CH3CH2C adsorbed on Ru(10-15) by rev-vdW-DF2 => shortest bond from adsorbate C to surface Ru 2.15 Å, longest C-C bond length within the adsorbate 1.53 Å, longest C-H bond length within the adsorbate 1.12 Å